First-principles data

Task: estimate the PBE0 result for a defect pair of a F atom occupying an O lattice site and an As atom occupying a Ge lattice site in rutile GeO2.
Answer: ε(2+/0) − E_v 3.10 eV

Q: What does HSE give for interstitial H in SbAsSe3 (Pnma) (remark: further charges may be stable)?
A: The ε(+/−) − E_v is 0.90 eV and the E_c − ε(+/−) is 0.03 eV.